Simulation summary

When monoclinic CoFe2Cu2 (space group P2/m) is calculated with AM05 (remark: doubtful: it includes the strain energy of another functional's geometry), the energy of formation is 0.14 eV per atom.

When In2AlP2Sb (space group P3m1) is calculated with PBEsol, the energy of formation is -0.15 eV per atom.

When IrNiSi2 (space group Pmm2) is calculated with HSE06, the energy of formation is -0.60 eV per atom.

When rhombohedral YMn2Cd (space group R3m) is calculated with MACE-MPA-0 (machine-learned potential), the energy of formation is 0.08 eV per atom.

We ran r²SCAN+D3(BJ) on monoclinic Mg2VO4 (space group C2/m) and found that its energy of formation is -2.75 eV per atom.

When tetragonal Sc3CoIn2 (space group P4/mmm) is calculated with r²SCAN, the energy of formation is -0.53 eV per atom.

When Ru3Sb2 (space group P-3m1) is calculated with PBEsol, the energy of formation is 0.19 eV per atom.

We ran r²SCAN on orthorhombic cesium calcium iodide (space group Cmcm) and found that its energy of formation is -2.00 eV per atom.